Calculations on a Nb6CoGa3(122) slab (Amm2, no. 38) with r²SCAN yield a specific surface energy of 2.2 J m⁻².